Q: What does GGA-PBE give for TaSi5C6 (P3m1)?
A: The density is 4.889 g/cm³, the mean distance to the nearest neighbour is 1.917 Å, the lattice constant a is 3.134 Å, the lattice constant c is 15.71 Å and the mean distance from the Ta site to its 4 nearest neighbours is 2.075 Å.